Simulation summary

AlFe<sub>4</sub>VSi<sub>2</sub> (R-3m) was studied in HSE06 + spin-orbit coupling, where its ratio of electrical conductivity to relaxation time at 900 K without doping equals 0.0035 ×10¹⁸ per Ω m s.
Within r2SCAN, NiCoSb (P4/nmm) (remark: With all its spins parallel, the crystal lies 22 meV per spin above this order in r2SCAN, which is far less than in the model. So its spins don't follow the model, and none of these values can be relied on) is found to have a paramagnetic Curie temperature θ<sub>p</sub> of -183 K.
Pd(110)/WSSe monolayer (Se side down) was studied in r2SCAN+rVV10, where its vacuum level (VL) shift due to the added sheet equals 0.304 eV.
Within r2SCAN+rVV10, OsAg<sub>2</sub>NaBr<sub>8</sub> (P2/m) is found to have a silver electric field gradient (V<sub>zz</sub>) of 0.61 ×10²¹ V/m² and a η<sub>Q</sub>(Ag) of 0.25.
Ag<sub>3</sub>Pt<sub>2</sub>Ba<sub>3</sub> (Cmcm) was studied in r2SCAN, where its platinum electric field gradient (V<sub>zz</sub>) equals 21.4 ×10²¹ V/m² and its η<sub>Q</sub>(Pt) equals 0.28.
Ca<sub>Li</sub> in alpha-lithia (in the growth environment that most promotes this defect) was studied in r2SCAN with HSE06 band edges, where its formation energy at the VBM for charge state +1 equals -1.50 eV.
Within r2SCAN, Sn<sub>2</sub>AuSr (P2<sub>1</sub>/m) is found to have a gold electric field gradient (V<sub>zz</sub>) of -9.77 ×10²¹ V/m² and a η<sub>Q</sub>(Au) of 0.03.
N on O's site in SrGa2O4 (P21/c) (site 4e at 0.15 0.24 0.08, in the growth that favours it most) was studied in r2SCAN with HSE06 band edges, where its formation energy at the VBM for charge state +2 equals -0.37 eV.
BiNa<sub>2</sub>Cl<sub>6</sub> (C2/m) was studied in r2SCAN+rVV10, where its net magnetic moment μ equals 0.00 Bohr magnetons per atom.
Rh<sub>Sr</sub> in TaRhSr<sub>2</sub>O<sub>6</sub> (I4/m) was studied in HSE06, where its transition level ε(0/-1) measured from the VBM equals 2.02 eV, its transition level ε(0/-1) measured down from the CBM equals 1.00 eV, its transition level ε(-1/-2) measured from the VBM equals 2.90 eV and its transition level ε(-1/-2) measured down from the CBM equals 0.12 eV.
Al3Lu on amorphous SiO2 was studied in r2SCAN (remark: a learned potential made the glass), where its rigid work of separation equals 1.349 J m-2.
Within r2SCAN, Au<sub>2</sub>La<sub>8</sub>C (C2/m) is found to have a gold electric field gradient (V<sub>zz</sub>) of 22.3 ×10²¹ V/m², a η<sub>Q</sub>(Au) of 0.36, an unsigned quadrupole coupling constant (QCC) of Au of 294 MHz, a highest zero-field quadrupole resonance frequency of the Au nuclei of 150 MHz, a carbon electric field gradient (V<sub>zz</sub>) of -0.60 ×10²¹ V/m² and a η<sub>Q</sub>(C) of 0.29.
Within HSE06 + spin-orbit coupling, the interface of Al<sub>0.5</sub>Ga<sub>0.5</sub>As<sub>0.3125</sub>P<sub>0.6875</sub> with In<sub>0.3125</sub>Al<sub>0.5</sub>Ga<sub>0.1875</sub>P (substrate: GaAs(001)) is found to have a conduction band lineup (In<sub>0.3125</sub>Al<sub>0.5</sub>Ga<sub>0.1875</sub>P measured from Al<sub>0.5</sub>Ga<sub>0.5</sub>As<sub>0.3125</sub>P<sub>0.6875</sub>) of 0.080 eV.
Within r2SCAN + spin-orbit coupling, delafossite silver ferrite (R-3m) is found to have a Fe orbital moment for magnetization along [1 2 −3] of 0.019 μ_B and an orbital magnetic moment of iron with spins along the a axis of 0.015 μ_B.
Mo<sub>W</sub> in triclinic tungstic oxide (P-1) (most favourable growth environment for this defect, position 2i, (x, y, z) = (0.26, 0.03, 0.78)) was studied in r2SCAN with HSE06 band edges, where its formation energy at the VBM for charge state 0 equals 0.06 eV and its formation energy at the VBM for charge state -1 equals 3.27 eV.
Within r2SCAN, 197Au Mössbauer spectroscopy of Au<sub>4</sub>Pd<sub>2</sub>Pu (I4/mmm) is found to have a nuclear quadrupole splitting of Au of 2.49 mm/s, a gold electric field gradient (V<sub>zz</sub>) of 21.0 ×10²¹ V/m² and a η<sub>Q</sub>(Au) of 0.86.
197Au Mössbauer spectroscopy of AuZr<sub>3</sub>C<sub>2</sub> (P6<sub>3</sub>/mmc) was studied in r2SCAN, where its nuclear quadrupole splitting of Au equals -2.28 mm/s, its gold electric field gradient (V<sub>zz</sub>) equals -21.5 ×10²¹ V/m² and its η<sub>Q</sub>(Au) equals 0.00.
F<sub>O</sub> in zinc antimonite (ZnSb<sub>2</sub>O<sub>4</sub>) (P4<sub>2</sub>/mbc) (lattice site 8h, frac. coords 0.14 0.4 0, in the growth limit where the defect forms most readily) was studied in r2SCAN with HSE06 band edges, where its formation energy with the Fermi level at midgap equals -0.09 eV.
Within r2SCAN, Au<sub>2</sub>Ag<sub>3</sub>Sr<sub>3</sub> (Cmcm) is found to have a gold electric field gradient (V<sub>zz</sub>) of 15.8 ×10²¹ V/m², a η<sub>Q</sub>(Au) of 0.14, an unsigned quadrupole coupling constant (QCC) of Au of 209 MHz and a highest zero-field quadrupole resonance frequency of the Au nuclei of 105 MHz.
Within r2SCAN+rVV10, Fm-3m PaN(111) on 4H SiC(0001)A (remark: this method failed a lab check: work of separation) is found to have an interfacial work of separation of 4.30 J m-2.
Within r2SCAN, CaMgTe<sub>2</sub>O<sub>6</sub> (C2/c) is found to have a polaron mass for holes of 8.6 m_e.
Within r2SCAN + spin-orbit coupling, V2Co3Al (Cmmm) is found to have an anisotropy constant K of 0.036 MJ/m³, a magnetic anisotropy energy (MAE) of 0.0054 meV per magnetic atom, a magnetocrystalline anisotropy field μ₀H_A of 0.14 T, a dimensionless magnetic hardness (κ) of 0.32 and a theoretical maximum energy product of 57 kJ/m³.
Within r2SCAN, double perovskite strontium aluminum niobate (absolute temperature 600 K) is found to have a lattice heat conductivity of 4.2 W/(m K), an isotopically pure lattice thermal conductivity of 4.2 W/(m K), a κ<sub>lat</sub> (grain size 100 nm) of 4.0 W/(m K), a lattice component of thermal diffusivity of 1.3 mm²/s, a heat-capacity-weighted anharmonic linewidth-to-frequency ratio in percent of 5.3 and a cubic anharmonic force as a percentage of the harmonic force at classical thermal displacements of 17.
Within r2SCAN+rVV10, 197Au Mössbauer spectroscopy of Au<sub>4</sub>KCsP<sub>2</sub> (I-4m2) is found to have a nuclear quadrupole splitting of Au of -6.39 mm/s, a gold electric field gradient (V<sub>zz</sub>) of -57.6 ×10²¹ V/m² and a η<sub>Q</sub>(Au) of 0.53.
Fe<sub>2</sub>VSc (P4/mmm) was studied in r2SCAN + spin-orbit coupling, where its anisotropy constant K equals -0.21 MJ/m³ and its magnetic anisotropy energy (MAE) equals -0.025 meV per magnetic atom.
Within r2SCAN, IrCo<sub>4</sub>Ti<sub>5</sub> (P4/mmm) is found to have an iridium electric field gradient (V<sub>zz</sub>) of -11.7 ×10²¹ V/m², a η<sub>Q</sub>(Ir) of 0.00, an unsigned quadrupole coupling constant (QCC) of Ir of 231 MHz and a highest zero-field quadrupole resonance frequency of the Ir nuclei of 116 MHz.
Within HSE06, O<sub>As</sub> in luzonite-type Ga<sub>3</sub>InAs<sub>4</sub> is found to have a transition level ε(+1/-1) measured from the VBM of 0.84 eV and a transition level ε(+1/-1) measured down from the CBM of 0.16 eV.
Within r2SCAN, La2Y3Pt4 (P21/c) is found to have a η<sub>Q</sub>(La) of 0.15.
a-Co-Y-Al-B (19 at.% Y, 7 at.% Al and 6 at.% B, balance Co) was studied in r2SCAN (remark: a learned potential made the glass; the density missed its lab check), where its mean coordination by solid-angle shells equals 11.755 and its mean bond length by solid-angle shells equals 2.69 Å.
GaAs0.875P0.125/AlP0.8125Sb0.1875 on AlP0.8125Sb0.1875(001) was studied in HSE06 + spin-orbit coupling (remark: the electron barrier from the first layer into the second and hole barrier from the first layer into the second missed their lab checks), where its conduction band lineup (AlP<sub>0.8125</sub>Sb<sub>0.1875</sub> measured from GaAs<sub>0.875</sub>P<sub>0.125</sub>) equals -0.294 eV.
Within r2SCAN + spin-orbit coupling, CoNi5As (P4/mmm) is found to have an anisotropy constant K of 0.89 MJ/m³ and a magnetic anisotropy energy (MAE) of 0.23 meV per magnetic atom.
RuCo<sub>3</sub>Sc<sub>2</sub> (R-3m) was studied in r2SCAN + spin-orbit coupling, where its Sc orbital magnetic moment (spin quantization axis along c) equals -0.016 μ_B, its Ru orbital magnetic moment (spin quantization axis along c) equals 0.040 μ_B, its orbital magnetic moment of scandium with spins along the a axis equals -0.012 μ_B and its orbital magnetic moment of ruthenium with spins along the a axis equals 0.039 μ_B.